Calculated properties

Compound, Symmetry, System, Method, D(E) averaged from about 0.4 eV below to about 0.4 eV above EF [states/eV per atom]
AgAuCu2Co2Sn2, Pmmm, 1 + 1 superlattice, HSE06, 0.390
VCrN, P31m, 1 + 1 superlattice, LDA, 0.872